Simulation summary

Within LDA, Mn_Co at the Σ9 (221)[1-10] STGB in fluorite-type CoSi2 (solute coverage 2.36 atoms/nm²) (remark: a lower, rearranged form isn't counted; the functionals differ on the solute's moment) is found to have a magnetic moment of the Mn solute of 0.71 μB.

Within DD-r2SCAN, the Ta_Hf-O_i complex in ordered Hf0.5Zr0.5O2 (space group Pc) (ordered alloy, ground-state structure in each charge state) (remark: not checked against measurements) is found to have a lowest principal value of the elastic dipole (positive if it expands the crystal) (charge +1, Fermi level at the valence band top) of -6.4 eV, a middle principal value of the elastic dipole (positive if it expands the crystal) (charge +1, Fermi level at the valence band top) of 5.3 eV and a highest principal value of the elastic dipole (positive if it expands the crystal) (charge +1, Fermi level at the valence band top) of 10.6 eV.

3C-SiC (F-43m) with Be on 3.12% of the C sites (1.5×10²¹ cm⁻³) (periodic array of neutral dopants, at the undoped r2SCAN lattice, site symmetry -42m, no spin-orbit coupling) was studied in LAK on r2SCAN geometries (remark: not checked against measurements; another form is close in energy, and other methods may prefer it; the valence band edge is ill-defined), where its computed mean energy of the minority-spin Be p level in the gap (above the valence band edge) equals 1.68 eV, its computed bottom of the minority-spin Be p level in the gap (above the valence band edge) equals 1.46 eV, its computed top of the minority-spin Be p level in the gap (above the valence band edge) equals 1.90 eV, its filling of the minority-spin Be p level in the gap equals 0.0 % and its share on Be of the minority-spin Be p level in the gap equals 26 %.

Within r2SCAN+rVV10, a C atom (bonded to 2 O, and to N of the surface) of intact adsorbed CO2 on adsorbate-free β-Si3N4(0001) (θ = 0.67 nm⁻²) (remark: the surface is metastable, as it has a lower form) is found to have a shortest bond length C-O of 1.28 Å, a longest bond length C-O of 1.34 Å, a bond length C-N (to the surface) of 1.33 Å and a height above the adsorbate-free surface's top heavy atom of 0.6 Å.

Within PBEsol on r2SCAN geometries, one impact of a neutral 25 eV Ar atom on Cl-passivated 2×1 Ge(100) surface with each dimer atom capped by a single Cl (normal incidence, aimed 0.1 Å from the highest Ge atom, on a line passing 0.70 Å from an Cl 2.0 Å above the top and 0.10 Å from an Ge at the top, slab at 0 K) (remark: not checked against measurements; not converged with the k-mesh; one trajectory, not a mean) is found to have a lasting energy change (of the relaxed slab and whatever left it, at rest, over the untouched slab and the free projectile) of 5.29 eV.

The N_O-Sn_Ga complex in beta-Ga2O3 (space group C2/m) (charge +1, spin 1/2, on the Ga site with 6 O at a mean 2.00 Å and the O site with 3 Ga at a mean 1.87 Å, about Cs symmetry, nucleus: Ga with 6 O at 1.93 to 2.09 Å, 3.42 Å from the atom with the most spin) was studied in PBEsol on HSE06 geometries (remark: the isotropic part lacks core polarization), where its isotropic ⁶⁹Ga hyperfine coupling a equals -7.54 MHz and its axial ⁶⁹Ga hyperfine coupling b (A∥ = a + 2b) equals 0.34 MHz.

Within r²SCAN, cubic Y2O3 (yttrium oxide) (space group Ia-3) (bixbyite (Ia-3), pulled along [100], other stress components allowed to relax) (remark: past the first instability in r2SCAN) is found to have a volume change (at 24.4% tensile strain) of 10.4 % and a volume change (at 25% tensile strain) of 10.0 %.

The Co_In defect in bixbyite In2O3 (In site with S6 point symmetry, q = +1, N_unpaired = 1) was studied in r2SCAN + T-matrix (remark: not checked against measurements; the defect's scattering is probably a little low; a charged defect's resonance can depend on the cell's size; leaves out scattering by the defect's spin or reorientation; the change in the bonds probably reaches beyond the atoms calculated), where its lowest resonant phonon-scattering frequency (sharp or broad, from the scattering phase shifts) equals 4.0 THz.

As on Ga's site at the As core of the Lomer edge dislocation in GaAs (space group F-43m) (Burgers vector 1/2⟨110⟩, line along ⟨110⟩, glide plane (001), core structure: 5/7 ring, one defect per 16.0 Å of line) was studied in r²SCAN (remark: this method missed its lab check in Si; the clean dislocation would itself be charged; the crystal between the cell's cores is strongly sheared), where its binding energy to the dislocation (positive if they attract, Fermi level 47% of the way up the gap, charge 0 at the core and +1 in the bulk) equals 0.90 eV.

The Ca_Hf-W_Hf complex in monoclinic HfO2 (charge -1, spin 1/2, about C1 symmetry, nucleus: Ca with 7 O at 2.20 to 2.41 Å, part of the defect, 3.28 Å from the atom with the most spin) was studied in DD-PBE0 on HSE06 geometries (remark: the isotropic part lacks core polarization), where its isotropic ⁴³Ca hyperfine coupling a equals -2.28 MHz and its axial ⁴³Ca hyperfine coupling b (A∥ = a + 2b) equals -0.27 MHz.

Within optB86b-vdW, a stack of α-In2Se3-type Ga2Se3 (fourfold side up), α-In2Se3-type Ga2Se3 (fourfold side down) and α-In2Se3-type Ga2Se3 (fourfold side down) (bottom to top) in AcBbA BaAcB AbBcA stacking (bottom-up stacking notation, uppercase anions) (remark: not checked against measurements; rough, as the gap is nearly or fully closed; sensitive to the choice of valence shells) is found to have an interlayer binding energy (per interface) of 19.33 meV/Å².

Within LAK on r2SCAN geometries, an O atom (neighbours Ga at 1.84 Å (which has 4 O), Ga at 1.84 Å (3 O), Ga at 1.95 Å (6 O); 2.94 Å from the defect) at an O vacancy with one H 3.7 Å away (charge 0; as H on metal; the missing O was bonded to 3 Ga; the metals nearest to the vacant site are Ga at 1.5 Å, Zn at 2.1 Å, Ga at 2.6 Å, Ga at 3.1 Å and In at 4.0 Å) in amorphous oxide with a metal composition of In:Ga:Zn = 1:4:1 (remark: a learned potential made the glass; this form is never the stable one in HSE06) is found to have a net s spin on the atom (in its PAW sphere) of 0.006 electrons and a net p spin on the atom (in its PAW sphere) of 0.073 electrons.

An O atom (neighbours Ga at 1.80 Å (which has 4 O), Zn at 1.96 Å (3 O), Ga at 2.07 Å (6 O); 2.69 Å from the defect) at an O vacancy holding two H (charge 0; as two H on metals; the missing O was bonded to 2 Ga and 1 Zn; nearest metals Ga at 1.7 Å, Zn at 2.6 Å, Ga at 2.6 Å, Ga at 3.1 Å and Ga at 3.1 Å) in amorphous oxide with a metal composition of In:Ga:Zn = 1:2:1 was studied in r2SCAN ΔSCF (remark: not checked against measurements; a learned potential made the glass; includes a lasting rearrangement of the glass), where its core-level O 1s binding-energy shift (relative to its element's mean in the defect-free film) equals -0.42 eV.

Within ωB97M-V//ωB97X-D3(BJ), the gas-phase reaction Hf(CH3O)(MeCp)2(CH3) + cyclo[OSiH2OSiH2] → Hf(OSiH2OSiH2(cyclo[C(CH3)CHCHCHCH]))(CH3O)(MeCp)(CH3) (second reactant: a molecular model of a siloxane ring of two Si; surface modeled: silica) (remark: not checked against measurements) is found to have an activation enthalpy at 298 K (from separated reactants, singlet path) of 65.2 kJ/mol.

Within optB88-vdW//rev-vdW-DF2, the reaction Al(C2H5)(hfac)* → Al(hfac)* + C2H5* on Al/Cu-terminated η2-CuAl(001) (axes b < c < a) (hfac: hexafluoroacetylacetonate) (remark: this method puts whole depositions too far uphill) is found to have a reaction energy (each species adsorbed separately) of 0.57 eV.

TiO2 in the rutile structure with Ti partially replaced by Sc and P (1 and 1, respectively, in 16 formula units) (lowest arrangement found, stress-free, space group Fmmm, the ideal rutile cell's axes a ≤ b) was studied in LDA (remark: not checked against measurements; functionals disagree on whether it's polar; undoped rutile TiO2 comes out much too soft; includes local shifts around the defects), where its ionic polarization from formal charges equals 0.0 μC/cm².

Within ωB97M-V/C-PCM//B3LYP-D4, the aqueous cleavage of the Si-N bond of Si(NHSiH3)(NH2)2-NHSiH3 (a cluster model of silicon nitride) by HF2⁻ with NH4⁺ (3 further explicit waters, etchant at 1 mol/L, its parts already together, associative path) (remark: this method missed its lab check) is found to have a Gibbs energy of the reactant complex relative to the separated reactants (25 °C) of 25.7 kJ/mol, a Gibbs energy of the first transition state relative to the separated reactants (Si-F forms, 25 °C) of 38.3 kJ/mol, a Gibbs energy of the first intermediate relative to the separated reactants (adduct, 25 °C) of -28.9 kJ/mol, a Gibbs energy of the second transition state relative to the separated reactants (H transfer, 25 °C) of -18.6 kJ/mol, a Gibbs energy of the second intermediate relative to the separated reactants (adduct, 25 °C) of -21.4 kJ/mol and a Gibbs energy of the third transition state relative to the separated reactants (Si-F forms, 25 °C) of 14.2 kJ/mol.

The Nb_Zr-Y_Zr complex in m-ZrO2 (charge +1, spin 1/2, about C1 symmetry, nucleus: O with 3 Zr at 2.07 to 2.19 Å, 2.68 Å from the atom with the most spin) was studied in r2SCAN on HSE06 geometries (remark: in a test radical the isotropic part was over 25% off the all-electron value), where its isotropic ¹⁷O hyperfine coupling a equals -14.4 MHz and its axial ¹⁷O hyperfine coupling b (A∥ = a + 2b) equals -14.2 MHz.

Within HSE06 on r2SCAN geometries, Fe on B's site at the B core of the 30° Shockley partial in BAs (space group F-43m) (Burgers vector 1/6⟨112⟩, line along ⟨110⟩, glide plane (111), core structure: glide set, with its core atoms paired along the line, one defect per 13.5 Å of line) (remark: the same calculation in r2SCAN missed its lab check in Si) is found to have a binding energy to the dislocation (positive if they attract, Fermi level 0.12 eV above the valence band) of 1.39 eV and a binding energy to the dislocation (positive if they attract, Fermi level 1.16 eV above the valence band) of 0.74 eV.

Within r2SCAN+rVV10, the TiN/Al0.67Sc0.33N/TiN stack in short circuit ((0001)-oriented wurtzite film, Ti-terminated (111) electrodes) (8 cation planes thick, ordered alloy with zigzag chains of the rarer cation, rock-salt TiN strained to fit the film, single domain, with 1/3 F added for each outermost cation at its top interface, polarized away from the top interface) (remark: not checked against measurements; the electrode is strained by up to 5.6%; an interface reacted) is found to have an out-of-plane strain in the film's middle (relative to the bulk at the same in-plane lattice) of 0.7 %.

Within RPBE, TaSi2 (space group P6222) (C40 structure, in tension along [0001], other stresses relaxed) (remark: the same calculation in r2SCAN missed its lab check; in r2SCAN an instability sets in before the peak) is found to have an ideal tensile strength (first peak of the true stress) of 33.8 GPa.

Within harmonic transition-state theory on rev-vdW-DF2, the reaction Ta(NH3)Cp(CO)2* → TaCp(CO)2* + NH3* on N-terminated ε-TaN(10-11) (remark: this method missed its lab check on barriers; a pose with a barely broken bond is lower; further bonds break past the saddle) is found to have a log10 of the backward rate constant in s⁻¹ (300 °C, per site at unit coverages) of 0.9.

The band of the wag of SiH2 bonded to Cl and Ge (one mode per cell) at the reacting site after the step SiH3Cl(g) → SiH2Cl* + H* (at the two atoms of one dimer (bare Si and bare Ge)) on (2×1) reconstruction of clean Si(001) (in-plane cell area of 2.4 nm²) was studied in PBEsol (remark: the product may have lower forms), where its harmonic wavenumber equals 736 cm-1.

An In atom (bonded to 5 O; to 6 O without the defect; 2.33 Å from the defect) at an O vacancy holding two H (charge +2; as one H on metal and a hydroxyl; the missing O was bonded to 2 In and 2 Ga; nearest metals Ga at 1.7 Å, In at 2.3 Å, In at 2.4 Å, Ga at 2.6 Å and In at 3.5 Å) in amorphous oxide with a metal composition of In:Ga:Zn = 3:2:1 was studied in r²SCAN (remark: such values missed their lab check, which had only other elements; a learned potential made the glass), where its quadrupole coupling C_Q of ¹¹⁵In equals -209 MHz and its field-gradient asymmetry η equals 0.59.

Within HSE06 ΔSCF, a Hf atom (bonded to 1 H at 1.97 Å, 5 O at 1.98 to 2.36 Å and 1 Si at 2.79 Å; bonded to the added H; 1.3 Å into the amorphous HfO2 from the interface) at an O vacancy with added H (charge -1; 1.6 Å into the amorphous HfO2 from the interface) in a stack of a-HfO2/a-SiO2 stack (remark: atoms' shifts narrowly missed their lab check; one small model of the interface; includes a wider rearrangement of the stack; atoms move off their sites; the frozen core made Hf's shifts 21% too large in test molecules) is found to have a core-level Hf 4f binding-energy shift (relative to the mean line inside the amorphous HfO2 without the defect) of -0.96 eV.

An O atom (neighbours Ga at 1.84 Å (which has 4 O), In at 2.06 Å (5 O), In at 2.10 Å (6 O)) in indium gallium oxide (amorphous, 2 In per 1 Ga) (defect-free cell from quench 8, reconstructed into a lower-energy geometry, 1 eV spectral smearing, energy scale anchored to the experimental peak of ZnO) was studied in LAK with a full core hole on r2SCAN geometries (remark: such values missed their lab check; a learned potential made the glass), where its onset of the O K-edge absorption (where the cross-section reaches 0.25 Mb) equals 531.77 eV, its centroid of the O K-edge absorption (over 528 to 548 eV) equals 538.64 eV, its peak energy of the O K-edge absorption (1st of 2 peaks) equals 533.4 eV and its peak energy of the O K-edge absorption (2nd of 2 peaks) equals 537.8 eV.

Within r2SCAN + one-dimensional multiphonon theory with HSE06 coupling, the Mn_Al defect in sapphire (Al2O3) (μ_tot(q = 0) = 4 μB, μ_tot(q = -1) = 5 μB) (remark: from an extrapolated curve; other routes probably dominate; such values missed their lab check badly, and real capture can be far faster) is found to have a direct multiphonon capture cross-section at 300 K (hole capture at charge -1) of 3.7e-21 cm².

The reaction O-H* + SiMe3(NHSiMe3) + H2O → O-SiMe3* + SiMe3(NH2) + H2O (first ligand exchange) on (101)-oriented alpha-cristobalite SiO2 with a silanol number of 4.9 OH/nm2 (all single silanols) (in-plane supercell area of 1.63 nm²) was studied in r2SCAN+rVV10, where its highest occupied level of the slab (before the step, relative to vacuum) equals -8.31 eV, its lowest unoccupied level of the slab (before the step, relative to vacuum) equals -1.60 eV, its highest occupied level of the slab (after the step, with any gaseous product gone, relative to vacuum) equals -7.30 eV and its lowest unoccupied level of the slab (after the step, with any gaseous product gone, relative to vacuum) equals -1.37 eV.

Within r²SCAN, an O atom (bonded to 2 In and 1 Ga; to 2 In, 1 Ga and 1 Zn without the defect; 1.80 Å from the defect) at an O vacancy (charge +2; the missing O was bonded to 2 In and 1 Ga; nearest metals Ga at 1.8 Å, In at 2.0 Å, In at 2.5 Å, In at 3.4 Å and Zn at 3.5 Å) in amorphous oxide with a metal composition of In:Ga:Zn = 3:1:1 (remark: not checked against measurements; a learned potential made the glass; includes a lasting rearrangement of the glass; without the cell's charged background, about 0.2 eV higher per unit of positive charge; with the core hole its sign may differ) is found to have an initial-state O 1s binding-energy shift (relative to its element's mean in the defect-free film) of 0.74 eV and an initial-state O 1s binding-energy shift (relative to the same atom without the defect) of 0.24 eV.

Within HSE06, C on N's site next to P on Si's site in Si2N2O (space group Cmc21) (in its lowest form at each charge) (remark: not checked against measurements) is found to have a relaxation volume (charge +1, Fermi level at the valence band top) of -2.1 Å³ and a relaxation volume (charge +1, Fermi level at the conduction band bottom) of 7.2 Å³.

Interstitial H (charge -1; with two electrons trapped on metals) in amorphous oxide with a metal composition of In:Ga:Zn = 10:1:1 was studied in r²SCAN (remark: not checked against measurements; a learned potential made the glass; without the cell's charged background, about 0.2 eV higher per unit of positive charge; with the core hole its sign may differ; most sites may ionize in a larger cell; some sites aren't minima in HSE06; most sites include a lasting rearrangement of the glass; most sites are probably less stable than at charge +1), where its initial-state O 1s binding-energy shift (averaged over the O other than a hydroxyl's within 4 Å of the defect, relative to the same atoms without it, mean over 30 sites) equals -0.03 eV, its initial-state O 1s binding-energy shift (averaged over the O other than a hydroxyl's within 4 Å of the defect, relative to the same atoms without it, lowest of 30 sites) equals -0.18 eV and its initial-state O 1s binding-energy shift (averaged over the O other than a hydroxyl's within 4 Å of the defect, relative to the same atoms without it, highest of 30 sites) equals 0.19 eV.

F-precovered Ir(211) (12.8 F per nm²) with adsorbed N2H4 (in-plane cell area 1.09 nm²) was studied in rev-vdW-DF2 (remark: this method missed its lab check on clean surfaces; the layer rearranges into a higher form than its reference, and a lower one may exist), where its adsorption energy (negative if bound) equals -3.64 eV and its change in adsorption energy from the clean surface (positive if weaker) equals -1.56 eV.